Simulation summary

formula; space group; case; method; result
AgCd2B2O6; No. 2; -; r²SCAN shifted to the HSE06 gap; "refractive index at long wavelengths 2.05; electronic permittivity 4.19; refractive index at 589 nm 2.84; birefringence at long wavelengths 0.332; birefringence at 589 nm 1.414; onset of direct absorption at 1 per μm 2.08 eV"
Au15Sr2Sb2; No. 166; -; r²SCAN; "mean Bader charge (Sr) 1.50 e; mean Bader charge (Au) -0.24 e; mean Bader charge (Sb) 0.30 e"
Cs8Sb2Po; Immm; 121Sb Mössbauer spectrum; r²SCAN+rVV10; "isomer shift against InSb (Sb) 0.79 mm/s; quadrupole coupling (Sb) 2.36 mm/s; field gradient Vzz (Sb) -5.38 ×10²¹ V/m²; field gradient's asymmetry (Sb) 0.07"
Ga2Ba; No. 74; -; r²SCAN; "unscreened plasma energy of free electrons 2.26 eV; least unscreened plasma energy over polarisations 1.87 eV; lowest plasmon 11.27 eV; sunlight absorbed by an opaque piece 43 %; daylight through a 10 nm film 15 %; width of hyperbolic range 0.00 eV"
Al5C3N; No. 194; -; r²SCAN; "field gradient Vzz (N) -1.38 ×10²¹ V/m²; field gradient's asymmetry (N) 0.00; quadrupole coupling size (N) 0.683 MHz; highest NQR line (N) 0.512 MHz"
Ga2Te2S; No. 44; -; r²SCAN+rVV10; "band centre from the valence band top (filled shells, Te 5p) -2.37 eV; electrons per atom (filled shells, S 3p) 4.6; band centre from the valence band top (filled shells, S 3p) -2.24 eV"
CuAgTl2Br6; No. 14; -; r²SCAN+U+rVV10; "plasma frequency 1.73 eV; rms Fermi velocity 4.03 ×10⁵ m/s; resistivity times mean free path 68.4 ×10⁻¹⁶ Ω m²; lowest plasma frequency 1.20 eV; highest plasma frequency 1.95 eV; resistivity times mean free path along best axis 54.5 ×10⁻¹⁶ Ω m²"
Ba3Na3SbAs2; No. 189; -; r²SCAN+SOC; "valence spin splitting 0.00 meV; conduction spin splitting 0.00 meV"